First-principles data

Q: What does r2SCAN+rVV10 give for the reaction AcOH → OAc* + H* (by O-H scission, opening one of the surface's Si-O bonds; AcOH = acetic acid) on OH-terminated amorphous SiO₂ (4.1 OH nm⁻²) (lateral cell area: 1.45 nm²) (remark: this method missed its lab check on barriers; a lower path may exist; one patch of a glass that a learned potential made; the slab has a lower form)?
A: The ETS − EIS, with the adsorbed state as initial state (IS) is 1.51 eV and the ETS relative to the separated reactants is 0.41 eV.

Task: estimate the ωB97M-V//r2SCAN+rVV10 result for the reaction N-H* + SiMe3(NMe2) → N-SiMe3* + HNMe2 (SiMe3(NMe2) = (dimethylamino)trimethylsilane) on Si(100)-(2×1):NH₂,H (one pair per dimer, NH₂ confined to one side of the dimer row) (lateral cell area: 1.18 nm²) (remark: r2SCAN+rVV10 missed its lab check on barriers).
Answer: ETS − EIS, with the adsorbed state as initial state (IS) 1.35 eV and ETS relative to the separated reactants 0.73 eV